Simulation summary

ωB97X-D3(BJ) gives the homogeneous gas reaction CoH(PF3)4 + H → Co(PF3)4 + H2 (abstraction by H) a reacting Co-H bond length in reactant 1 of 1.48 Å, a Mayer bond order of the reacting Co-H bond in the first reactant of 0.64 and a q(Co) (Hirshfeld, reactant 1) of -0.29 e. PBEsol predicts that an NbOI2-type monolayer of NbOClI (Cl above, I below) (relaxed from a polar start) (remark: not checked against measurements) has a mean effective charge of a metal cation over its polar off-centre shift of 10.3 e. r2SCAN predicts that Ni in Fm-3m (in shear on (111) along [1-10], other stresses relaxed) (remark: not checked against measurements) has a critical engineering shear strain at the stress peak of 14 %. HISS gives interstitial O near the interface of amorphous Al2O3 on amorphous InGa3Zn2O8 (4.4 Å into the amorphous InGa3Zn2O8 from interface 1, bonded to 1 In + 2 O at charge +2, bonded to 1 Ga + 1 In + 1 Zn at charge -2) (remark: one site in one model; the defect moves or rebonds away from this site; its depth differs with its charge; the same calculation in HSE06 missed its lab check) a thermodynamic transition level ε(0/-2) relative to the valence band maximum of amorphous InGa3Zn2O8 of 2.22 eV. PBEsol predicts that Sc-doped polar orthorhombic HfO2 (Pca2₁) with Sc on 6.25% of cation sites and charge-compensating vacancies on 1.56% of O sites ((111) film at -3% biaxial strain, one quasi-random Hf30Sc2O63 cell, uniform polarization reversal through the tetragonal structure) (remark: not checked against measurements) has an energy barrier to polarisation reversal, ΔEb of 34.4 meV per formula unit, a reaction energy of polarization switching, E_final − E_initial, without dopant rearrangement of 0.4 meV per formula unit and a half of the polarisation reversal 2P_s along the c-axis of 54.8 μC/cm2. HSE06 ΔSCF on r2SCAN+rVV10 geometries gives a Si atom (in C3H9Si; bonded to 3 C, and to O of the surface) of the adsorbed product of the step O-H* + SiMe3(NMe2) → O-SiMe3* + HNMe2 on hydroxylated wurtzite ZnO(10-10) with 3.0 terminal OH, 3.0 bridging OH and 3.0 H2O per nm² (coverage 0.75 per nm²) (remark: its lab check passed, but had no case like this; the product may have lower forms) a Si 2p3/2 core ionization energy (relative to the vacuum level of the surface with no adsorbate, calibrated using one experimental peak) of 105.12 eV. DLPNO-CCSD(T)/CBS//B3LYP-D4 plus ωB97M-V/SMD solvation predicts that Si–Ge bond cleavage in SiH2(OH)-GeH3 (a cluster model of SiGe) by F⁻ in aqueous solution (3 further explicit waters, etchant at 1 mol/L, associative path) (remark: this method missed its lab check; rough, as its top isn't a saddle; ωB97M-V's barriers for Ge and SiGe are far above those from measured etch rates) has a Gibbs free energy of activation ΔG‡ at 25 °C for the greatest climb from the reactants or any previously reached minimum of 35.4 kJ/mol and a lg(k/s⁻¹) per bond from Eyring theory at 25 °C and c(etchant) = 1 mol/L of 6.6. HSE06 predicts that a C–Nb defect pair (C_O–Nb_Zr) in monoclinic zirconium oxide in P21/c (charge -2, spin 1/2, on the O site with 4 Zr at a mean 2.21 Å, about C1 symmetry, nucleus: Zr with 6 O at 2.08 to 2.30 Å and 1 C at 2.15 Å, 3.3 Å from the atom with the most spin) (remark: not checked against measurements; the sign means little, as η is near 1) has a ⁹¹Zr quadrupole coupling constant CQ of -21.4 MHz and a quadrupole asymmetry parameter of 0.95. r2SCAN predicts that Br_i diffusion in titanium disilicide in Cmcm (at rest Br takes a site of Si and pushes that atom out, at the highest saddle for diffusion within the (010) plane, Br next to 8 Si and 2 Ti, host Si displaced off the lattice sites) has a QTAIM atomic charge q(Br) of -0.80 e and a bromine atomic volume V from Bader partitioning of 19.0 Å^3. r2SCAN+rVV10 predicts that a C atom (bonded to H and C, and to O of the surface) of intact adsorbed C2H2 on hydroxylated monoclinic HfO2(-111), with 2.3 terminal OH and 2.3 bridging OH per nm² (coverage 0.76 per nm²) (remark: a bond of the surface opens) has a bond distance R(C–H) of 1.09 Å, a C–C bond length of 1.33 Å, a C–O bond length to the surface of 1.41 Å and a Δz above the uppermost heavy atom of the adsorbate-free surface of 0.4 Å. rev-vdW-DF2 gives Al(C2H5)F* splitting into AlF* and C2H5* on the (110) facet of D0₂₃-ZrAl3, Al-terminated an Al-C separation at the saddle point for the dissociating bond of 2.53 Å, a magnitude of the imaginary frequency at the transition state in the rigid-slab approximation of 65 cm⁻¹, a net adsorbate charge at the transition state from Bader analysis of -0.80 e and a ΔZPE‡ (forward) of -0.03 eV. r2SCAN predicts that N incorporated on the O sublattice in magnesia in Fm-3m (net spin 1 μB at charge +2 and 2 μB at charge +1) (remark: one charge is never the lowest (negative U); a lower electronic state was found; one charge would lose its carrier to a band; such energies were too low in their lab check) has a vertical emission energy for radiative electron capture at charge state +2 of 1.14 eV and a Franck-Condon photoionization energy for hole release from charge +2 of 4.56 eV.